famatinite Cu3SbS4 (space group I-42m) / PBEsol / density of states N(E) averaged over approximately EF ± 0.4 eV: 0.336 states/eV per atom